an As2FePdSe2(100) slab [#4] (17.5 Å film) was studied in PBEsol (remark: doubtful), where its work function equals 4.8 eV.
Within PBEsol, the (001) surface of FeAs4 [C2/c] (20.7 Å film) (remark: doubtful) is found to have a work function of 4.9 eV.
Within SevenNet-0 (machine-learned potential), aluminum tin oxide (Al2SnO5) [#63] is found to have a bulk modulus of 159 GPa.
Within PBEsol, a neutral O vacancy (6-fold site) in Sr2ZrTiO6 [I4/m] (30-atom cell, from the pure elements) is found to have a formation energy of 6.3 eV.
Within PBE, an intermetallic IrCo2(11-20) slab [#164] (5.3 Å film) is found to have a work function of 4.7 eV.
a mercuric telluride(110) slab [#216] (13.8 Å film) was studied in PBE (remark: doubtful: it includes the strain energy of another functional's geometry), where its surface energy equals 0.1 J/m².
Within PBEsol, the (110) surface of TiAgAl2 [P4/mmm] (4.1 Å film) is found to have a mean distance to the nearest neighbour of 2.705 Å, a distance between the film's outermost nuclei of 2.455 Å and a shortest distance between two atoms of 2.696 Å.
Bi substituting for Ge in GeFe2O4 [I41/amd] (1 in 4) was studied in PBEsol (remark: doubtful), where its substitution energy equals 1.9 eV.
Within r2SCAN+D4, In6S3SeTe2 [#8] is found to have a formation energy of -0.6 eV per atom.
a diamond cubic silicon(111) slab (6.3 Å film, hydrogen-capped) was studied in PBEsol, where its distance between the film's outermost nuclei other than H equals 3.864 Å and its shortest distance between two atoms other than H equals 2.344 Å.
magnesium tungsten molybdenum oxide (Mg2WMoO8) [#5] was studied in RPBE (remark: doubtful), where its hole mass (harmonic mean over directions) equals 1.471 m_e.
Within LDA, the (0001) face of sodium molybdenum sulfide (NaMo3S3) [#176] (8.9 Å film) is found to have an ionization potential of 4.8 eV.